| Crystal | Space group | System | Method | Result |
|---|---|---|---|---|
| alpha-quartz silicon dioxide | - | iridium on the silicon site (IrSi), -2 charge state, S = 1/2, symmetry close to C1 | r2SCAN on HSE06 geometries | summed spin population Σρ(Ir) 0.78 electrons; summed spin population Σρ(O) 0.22 electrons; summed spin population Σρ(Si) 0.00 electrons |
| rutile SnO2 | P42/mnm | Ir on Sn's site, charge +1, spin 1, about D2h symmetry | PBEsol on HSE06 geometries | summed spin population Σρ(Ir) 1.04 electrons; summed spin population Σρ(O) 0.95 electrons; summed spin population Σρ(Sn) 0.01 electrons |